With r2SCAN+rVV10, we obtain for GaCa2SbSe5 (Cmc21, no. 36) a shear modulus of elasticity of 24.8 GPa, a Young's modulus (Y) of 63.6 GPa, a Poisson's ratio of 0.28, a calculated density of 4.94 g/cc, a bulk modulus B of 48.8 GPa and a universal anisotropy factor AU of 0.56.

Calculations on NiBaSi (Cmce, no. 64) with r2SCAN yield a shear modulus of elasticity of 24.1 GPa, a Young's modulus (Y) of 63.6 GPa, a Poisson's ratio of 0.32, a calculated density of 5.10 g/cc, a bulk modulus B of 55.2 GPa and a universal anisotropy factor AU of 1.8.

Calculations on BaP3 (C2/m) with r2SCAN yield a shear modulus of elasticity of 26.1 GPa, a Young's modulus (Y) of 65.9 GPa, a Poisson's ratio of 0.26, a calculated density of 3.88 g/cc, a bulk modulus B of 44.9 GPa and a universal anisotropy factor AU of 0.56.

With r2SCAN, we obtain for Pt3Ge4 (R-3m, no. 166) a shear modulus of elasticity of 28.0 GPa, a Young's modulus (Y) of 78.9 GPa, a Poisson's ratio of 0.41, a calculated density of 11.8 g/cc, a bulk modulus B of 145 GPa and a universal anisotropy factor AU of 2.6.